Simulation summary

At the r²SCAN level, NiAs2 (space group C2/c) shows a magnetization M of 0.0 Bohr magnetons per atom.

According to r²SCAN, Rh₂VSn (space group I4/mmm, No. 139) has a magnetization M of 0.0 Bohr magnetons per atom.